DFT results

Task: estimate the DFT (r2SCAN) result for TiNbVN3 (space group C2, No. 5).
Answer: lattice constant a 5.208 Å, lattice constant b 9.104 Å, lattice constant c 2.998 Å, density 6.676 g/cm³, mean distance to the nearest neighbour 2.089 Å and mean distance from Nb to its 6 nearest neighbours 2.171 Å

Q: What does DFT-PBE give for an isolated sheet of ZrTiSe4?
A: The lattice constant a is 3.658 Å, the lattice constant b is 6.347 Å, the mean distance to the nearest neighbour is 2.606 Å, the height between the outermost atoms is 3.201 Å and the mean distance from Zr to its 6 nearest neighbours is 2.682 Å.

Q: What does DFT-PBE give for Sb substituting for Si (site 5 of 6) in HfZrTi2Si8 (space group Cm) (1 in 16)?
A: The lattice constant a is 7.301 Å, the lattice constant b is 7.316 Å, the lattice constant c is 7.407 Å, the mean distance from the doped site to its 6 nearest neighbours is 2.702 Å and the change in volume per atom is 3.196 %.

Q: What does DFT (r2SCAN) give for Ge2PbC3 (space group P3m1, No. 156)?
A: The lattice constant a is 3.395 Å and the lattice constant c is 8.665 Å.

Q: What does rev-vdW-DF2 give for GeBiSbTe4 (space group R3m, No. 160)?
A: The lattice constant a is 4.328 Å, the lattice constant c is 41.33 Å, the density is 6.788 g/cm³, the mean distance to the nearest neighbour is 3.006 Å and the mean distance from Bi to its 6 nearest neighbours is 3.174 Å.

Task: estimate the DFT-PBEsol result for platinum replacing cobalt (Pt_{Co}) in MoCo2 (space group Fd-3m, No. 227) (1/16 substitution).
Answer: lattice constant a 6.577 Å, mean distance from the doped site to its 6 nearest neighbours 2.403 Å and change in volume per atom 2.313 %

Q: What does DFT (r2SCAN) give for Hf2Ti4C3N3 (space group P1)?
A: The lattice constant a is 3.113 Å, the lattice constant b is 5.393 Å and the lattice constant c is 8.179 Å.

Task: estimate the rev-vdW-DF2 result for bromine replacing selenium (Br_{Se}) (site 6 of 6) in WMoSSe3 (space group P3m1, No. 156) (1/18 substitution).
Answer: lattice constant a 3.263 Å, lattice constant c 25.78 Å, mean distance from the doped site to its 3 nearest neighbours 2.650 Å and change in volume per atom -0.292 %

Q: What does DFT-PBEsol give for Na4TlCl4Br (space group R-3m, No. 166)?
A: The lattice constant a is 4.071 Å, the lattice constant c is 51.20 Å, the density is 3.512 g/cm³, the mean distance to the nearest neighbour is 2.866 Å and the shortest distance between two atoms is 2.817 Å.

Q: What does r2SCAN+rVV10 give for aluminum replacing germanium (Al_{Ge}) (site 4 of 4) in Ge4SSe3 (space group Pm, No. 6) (doped with 6.25% aluminum)?
A: The lattice constant a is 4.543 Å, the lattice constant b is 3.744 Å, the lattice constant c is 10.74 Å, the mean distance from the doped site to its 3 nearest neighbours is 2.462 Å and the change in volume per atom is -0.960 %.

Task: estimate the rev-vdW-DF2 result for nitrogen replacing oxygen (N_{O}) (2-fold site) in epsilon-molybdenum trioxide (doped with 4.17% nitrogen).
Answer: lattice constant a 3.926 Å, lattice constant b 3.710 Å, lattice constant c 7.245 Å, mean distance from the doped site to its nearest neighbour 1.802 Å and change in volume per atom 0.503 %

Task: estimate the DFT-PBEsol result for YAlN2 (space group R-3m, No. 166).
Answer: lattice constant a 3.195 Å, lattice constant c 15.30 Å, density 5.300 g/cm³, mean distance to the nearest neighbour 2.201 Å and shortest distance between two atoms 2.156 Å

Task: estimate the DFT-PBE result for Ga2SbAs (space group Pmm2, No. 25).
Answer: lattice constant a 4.235 Å, lattice constant b 12.72 Å and lattice constant c 5.969 Å

Task: estimate the DFT-PBE result for Li2TaNbO6 (space group R-3, No. 148).
Answer: lattice constant a 5.203 Å, lattice constant c 13.83 Å, density 5.897 g/cm³, mean distance to the nearest neighbour 1.996 Å and shortest distance between two atoms 1.994 Å

Task: estimate the DFT-PBEsol result for germanium replacing carbon (Ge_{C}) in TiMo3C2N2 (space group P-3m1, No. 164) (1/8 substitution).
Answer: lattice constant a 2.902 Å, lattice constant c 11.37 Å, mean distance from the doped site to its 6 nearest neighbours 2.346 Å and change in volume per atom 3.565 %

Q: What does DFT-PBEsol give for Ta2AsP (space group P-6m2)?
A: The lattice constant a is 3.324 Å, the lattice constant c is 6.780 Å, the density is 11.97 g/cm³, the mean distance to the nearest neighbour is 2.538 Å and the shortest distance between two atoms is 2.516 Å.

Q: What does DFT-PBEsol give for Cd substituting for Ga in Sc2InGaN4 (space group R-3m) (1 in 4)?
A: The lattice constant a is 3.206 Å, the lattice constant c is 30.42 Å, the mean distance from the doped site to its 6 nearest neighbours is 2.309 Å and the change in volume per atom is 2.025 %.

Q: What does DFT-PBEsol give for phosphorus replacing oxygen (P_{O}) (site 2 of 3) in CaMg4O5 (space group R-3m, No. 166) (doped with 6.67% phosphorus)?
A: The lattice constant a is 3.123 Å, the lattice constant c is 38.56 Å, the mean distance from the doped site to its 6 nearest neighbours is 2.411 Å and the change in volume per atom is 6.973 %.

Q: What does DFT-PBE give for Sr substituting for Rb in RbO3Cl (space group R3m) (14.3% Sr)?
A: The lattice constant a is 5.940 Å, the lattice constant c is 9.281 Å, the mean distance from the doped site to its 9 nearest neighbours is 2.765 Å and the change in volume per atom is -3.469 %.

Q: What does DFT-PBEsol give for phosphorus replacing germanium (P_{Ge}) (site 2 of 2) in Ge3Si5 (space group Pmm2, No. 25) ((001)-oriented, in-plane biaxial strain of +1.5%, 1 of 12 sites doped)?
A: The lattice constant a is 3.969 Å, the lattice constant b is 7.935 Å, the lattice constant c is 5.399 Å, the mean distance from the doped site to its 4 nearest neighbours is 2.356 Å and the change in volume per atom is -1.098 %.

Task: estimate the DFT-PBEsol result for an isolated sheet of SnGeS4.
Answer: lattice constant a 3.518 Å, lattice constant b 6.110 Å and height between the outermost atoms 2.901 Å

Task: estimate the DFT-PBEsol result for tantalum replacing niobium (Ta_{Nb}) (next to 2 C and 4 N) in Hf2Nb2CN3 (space group Pm, No. 6) (1/8 substitution).
Answer: lattice constant a 5.471 Å, lattice constant b 3.150 Å, lattice constant c 5.473 Å, mean distance from the doped site to its 6 nearest neighbours 2.212 Å and change in volume per atom -0.098 %

Task: estimate the DFT-PBE result for nitrogen replacing oxygen (N_{O}) (2-fold site) in CuAlSnO4 (space group Imma, No. 74) (doped with 12.5% nitrogen).
Answer: lattice constant a 5.834 Å, lattice constant b 6.255 Å, lattice constant c 8.779 Å, mean distance from the doped site to its nearest neighbour 1.894 Å and change in volume per atom -0.331 %

Task: estimate the DFT-PBEsol result for Mo2Pt3Pd (space group Pmm2, No. 25).
Answer: lattice constant a 2.740 Å, lattice constant b 3.924 Å, lattice constant c 8.232 Å, density 16.57 g/cm³, mean distance to the nearest neighbour 2.710 Å and shortest distance between two atoms 2.687 Å